Computed values

According to r2SCAN, against HSE06's band edges, a Se_i center in pyrochlore scandium disilicate has a donor ionization energy of 2.51 eV, an acceptor level position above Ev of 3.85 eV and a deepest defect transition level, from the nearer of the VBM and CBM of 2.51 eV.
According to r2SCAN, against HSE06's band edges, a Cu_i center in triclinic Bi7Ta3O18 (space group P1) has a donor ionization energy of 0.94 eV, a deepest defect transition level, from the nearer of the VBM and CBM of 1.78 eV and an acceptor level position above Ev of 2.72 eV.
According to r2SCAN, against HSE06's band edges, interstitial Pd in β-CdP2 (space group P43212) has a donor ionization energy of 1.58 eV and a deepest defect transition level, from the nearer of the VBM and CBM of 0.56 eV.
According to a hydrogen-like model (on r2SCAN+rVV10's band mass), a Cu_i center in cubic Zn4Te3Se (space group P-43m) (remark: a hydrogen-like estimate) has a donor ionization energy of 0.02 eV and a deepest defect transition level, from the nearer of the VBM and CBM of 0.02 eV.
At the r2SCAN, against HSE06's band edges level, a H_i center in orthorhombic Al4SnO7 (space group Pmn2_1) shows a donor ionization energy of 1.35 eV, a deepest defect transition level, from the nearer of the VBM and CBM of 1.35 eV, an acceptor level position above Ev of 3.32 eV and a formation energy of interstitial H⁺ with the Fermi level at the valence band maximum (H2 gas reference) of -1.38 eV.
According to r2SCAN, against HSE06's band edges, a Si_i center in triclinic Hf2ON2 (space group P1) has a donor ionization energy of 0.34 eV.
At the r2SCAN, against HSE06's band edges level, Sn on Se's site in MgZn3Se4 (space group P-43m) shows a donor ionization energy of 1.54 eV, an acceptor level position above Ev of 1.81 eV and a deepest defect transition level, from the nearer of the VBM and CBM of 1.09 eV.
According to r2SCAN, against HSE06's band edges, an Ag_i center in monoclinic InAl2P3 (space group Cc) has a donor ionization energy of 0.11 eV, an acceptor level position above Ev of 2.21 eV and a deepest defect transition level, from the nearer of the VBM and CBM of 0.11 eV.
According to a hydrogen-like model (on r2SCAN's band mass), a Li_i center in tetragonal Ag3SbSe4 (space group I-42m) (remark: a hydrogen-like estimate) has a donor ionization energy of 0.01 eV and a deepest defect transition level, from the nearer of the VBM and CBM of 0.01 eV.
At the r2SCAN+rVV10, against HSE06's band edges level, a Sn_S center in monoclinic bismuth disulfide (space group C2/m) shows a donor ionization energy of 0.77 eV, an acceptor level position above Ev of 1.10 eV and a deepest defect transition level, from the nearer of the VBM and CBM of 0.77 eV.
At the r2SCAN, against HSE06's band edges level, a S_i center in bixbyite indium oxide shows a donor ionization energy of 0.41 eV.
According to r2SCAN, against HSE06's band edges, a Cr_Sn center in monoclinic SnV4O12 (space group C2) has a donor ionization energy of 3.10 eV, an acceptor level position above Ev of 2.28 eV, a deepest defect transition level, from the nearer of the VBM and CBM of 1.95 eV, a peak emission energy Eem of the defect of 1.71 eV and a classical capture barrier of 1.26 eV.
According to r2SCAN, against HSE06's band edges, a Pt_Sc center in cubic La3Sc5O12 (space group Ia-3d) has a donor ionization energy of 3.61 eV, an acceptor level position above Ev of 2.35 eV and a deepest defect transition level, from the nearer of the VBM and CBM of 2.35 eV.
According to r2SCAN, against HSE06's band edges, a vanadium atom occupying a tungsten lattice site in monoclinic YWN3 (space group C2/c) has a donor ionization energy of 2.32 eV, an acceptor level position above Ev of 1.05 eV and a deepest defect transition level, from the nearer of the VBM and CBM of 1.05 eV.
At the a hydrogen-like model (on r2SCAN's band mass) level, a Be_i center in tetragonal CuHg2AlSe4 (space group I-4) (remark: a hydrogen-like estimate) shows a donor ionization energy of 0.00 eV and a deepest defect transition level, from the nearer of the VBM and CBM of 0.01 eV.
At the r2SCAN, against HSE06's band edges level, a H_i center in γ-yttrium disilicate shows a donor ionization energy of 2.46 eV, a deepest defect transition level, from the nearer of the VBM and CBM of 2.46 eV, an acceptor level position above Ev of 4.26 eV and a formation energy of interstitial H⁺ with the Fermi level at the valence band maximum (H2 gas reference) of -2.08 eV.
At the a hydrogen-like model (on r2SCAN's band mass) level, interstitial Li in rock-salt CaO (space group Fm-3m) (remark: a hydrogen-like estimate) shows a donor ionization energy of 0.04 eV and a deepest defect transition level, from the nearer of the VBM and CBM of 0.04 eV.
At the r2SCAN, against HSE06's band edges level, interstitial Cu in Cd2Si2As3P (space group C2) shows a donor ionization energy of 0.12 eV, an acceptor level position above Ev of 1.60 eV and a deepest defect transition level, from the nearer of the VBM and CBM of 0.12 eV.
According to r2SCAN, against HSE06's band edges, a F_i center in kyanite (Al2SiO5) has a donor ionization energy of 5.32 eV, an acceptor level position above Ev of 2.38 eV and a deepest defect transition level, from the nearer of the VBM and CBM of 2.38 eV.
According to r2SCAN+rVV10, against HSE06's band edges, a Cl_i center in stannite-type Cu2ZnSiTe4 has a donor ionization energy of 0.83 eV, an acceptor level position above Ev of 0.43 eV and a deepest defect transition level, from the nearer of the VBM and CBM of 0.43 eV.
At the r2SCAN, against HSE06's band edges level, interstitial Co in Cu2MgSiS4 (space group Pmn21) shows a donor ionization energy of 1.53 eV, an acceptor level position above Ev of 2.42 eV and a deepest defect transition level, from the nearer of the VBM and CBM of 1.53 eV.
At the r2SCAN, against HSE06's band edges level, Bi on Sn's site in BeSnP2 (space group I-42d) shows a donor ionization energy of 0.90 eV, an acceptor level position above Ev of 1.27 eV and a deepest defect transition level, from the nearer of the VBM and CBM of 0.75 eV.
At the r2SCAN, against HSE06's band edges level, a Be_i center in monoclinic Sr5Ga6O14 (space group P2_1/c) shows a donor ionization energy of 0.96 eV and a deepest defect transition level, from the nearer of the VBM and CBM of 0.96 eV.
According to r2SCAN, against HSE06's band edges, interstitial S in CdZnSi2P4 (space group I-4) has a donor ionization energy of 1.62 eV and a deepest defect transition level, from the nearer of the VBM and CBM of 0.51 eV.